r2SCAN predicts that Co1 Mn3(001) surface (Immm, No. 71) (terminated by 2 Mn over MnCo and, on the other side, terminated by MnCo over 2 Mn) has a mean surface energy of 2.03 J/m² and a mean tensile surface stress averaged over directions of 0.6 N/m.
r2SCAN gives a substitutionally disordered alloy of VAl1.5Pt1.5 (I4/mmm, No. 139) a volume of 15 Å³ per atom.
r²SCAN with HSE06 band edges gives a Li-for-Be substitution in chalcopyrite beryllium silicon nitride (at the allowed chemical potentials that minimize its formation energy) (remark: further charges may be stable) a formation energy with Fermi level in mid gap of 1.63 eV.
r2SCAN predicts that Mn1 Pd5 S1(101) surface (P4/mmm, No. 123) (terminated by Pd over Pd and MnS) has a work function of 4.5 eV.
r²SCAN with HSE06 band edges gives a Si-on-Be antisite in As3 Be2 P1 Si2 (C2, No. 5) (remark: further charges may be stable) a transition level above valence band (+2/+1) of 1.39 eV, a transition level below conduction band (+2/+1) of 0.21 eV, a transition level above valence band (+1/0) of 1.43 eV and a transition level below conduction band (+1/0) of 0.17 eV.
r2SCAN gives Nb1 Rh2(001) surface (Cmmm, No. 65) (terminated by half a layer of Nb2Rh over 3 Rh) a tensile surface stress averaged over directions of 0.9 N/m.
r2SCAN gives D019 WIr3(10-11) surface (P6_3/mmc, No. 194) (terminated by WIr over 2 Ir) a tensile surface stress averaged over directions of 3.6 N/m.
r2SCAN predicts that Fe4 Ga1(101) surface (I4/m, No. 87) (terminated by Fe over Ga) has a work function of 4.0 eV.
r²SCAN with HSE06 band edges predicts that a Co-for-Cd substitution in cadmium carbodiimide (R-3m, No. 166) has an emission width at 300 K (hole capture at charge -1) of 0.56 eV.
r²SCAN with HSE06 band edges gives a Ni-for-Zr substitution in Mg1 N2 Zr1 (R-3m, No. 166) (remark: further charges may be stable) a transition level above valence band (0/-1) of 0.92 eV, a transition level below conduction band (0/-1) of 1.12 eV, a transition level above valence band (-1/-2) of 0.95 eV and a transition level below conduction band (-1/-2) of 1.09 eV.
r2SCAN predicts that In1 Pt5 Si1(112) surface (P4/mmm, No. 123) (terminated by 2 Pt over PtInSi) has an outer atoms move out from slab middle (Pt) of -0.12 Å.
r²SCAN with HSE06 band edges predicts that a Zn monovacancy in spinel zinc indate (at the allowed chemical potentials that minimize its formation energy) has a formation energy with Fermi level in mid gap of 4.81 eV.
HSE06 predicts that Cu2 Se3 Si1 Te1 Zn1(110) surface (Cm, No. 8) (terminated by half a layer of Zn over Se, from the bulk band edges) has an ionization potential of 5.6 eV.
r²SCAN+rVV10 predicts that O8 P2 W1 (Pnma, No. 62) has a computed layer band gap of 2.50 eV and a computed layer band gap with spin-orbit coupling of 2.48 eV.
r2SCAN gives the (111) surface of Hf3SiO8 (P-43m) (ending in 3 O over O and Hf3Si, from the bulk band edges) an electron affinity of 3.5 eV.
HSE06 gives the Al–vacancy complex (Al_Zn–V_Se) in cubic zinc monoselenide (remark: the host may rearrange around Al_Zn–v_Se(-1)) a transition level above valence band (+1/-1) of 1.97 eV and a transition level below conduction band (+1/-1) of 0.44 eV.
PBE0 predicts that a N-for-O substitution in cubic scandium sesquioxide (Ia-3, No. 206) has a metastable transition level above valence band (+4/+3) of 1.83 eV, a metastable transition level above valence band (+3/+2) of 1.53 eV, a metastable transition level above valence band (+2/+1) of 2.25 eV and a metastable transition level above valence band (+1/0) of 2.24 eV.
r²SCAN with HSE06 band edges gives a Cl-for-O substitution in N1 Na1 O1 (P2_1/c, No. 14) (on the 4e position, fractional coordinates 0.03, 0.15, 0.86) a transition level above valence band (+1/0) of 1.43 eV, a transition level below conduction band (+1/0) of 3.46 eV, a transition level above valence band (0/-1) of 2.81 eV and a transition level below conduction band (0/-1) of 2.09 eV.
r2SCAN predicts that a single tungsten impurity atom in fluorite-type PtSn2 (remark: it replaces Pt) has a heat of solution at saturation of 1.62 eV, a change of volume of -4.8 Å³ per solute atom and a strongest binding with a neighbouring vacancy of -0.64 eV.
HSE06 predicts that monoclinic copper difluoride(11-1) surface (terminated by F over F and 2 Cu, from the bulk band edges) has an ionization potential of 9.1 eV.
r²SCAN with HSE06 band edges predicts that interstitial Li in Bi2P4O13 (C2/c) (in the growth that favours it most) has a formation energy with Fermi level in mid gap of 0.60 eV.
r2SCAN predicts that Ga3 O2 Sc9(0001) surface (P-3m1, No. 164) (terminated by Sc3Ga over O) has a tensile surface stress averaged over directions of 1.6 N/m.
r2SCAN gives a neutral O monovacancy in O11 P3 Ru1 Si1 (R-3c, No. 167) (36f site at (0.09, 0.22, 0.87), O-rich conditions) a unrelaxed formation energy of 4.69 eV and a change of net moment of 0.0 μB.
r2SCAN gives C15 ZrZn2(111) surface (terminated by 3 Zn over Zr and, on the other side, terminated by Zr over Zn) a mean surface energy of 1.69 J/m² and a mean tensile surface stress averaged over directions of 1.5 N/m.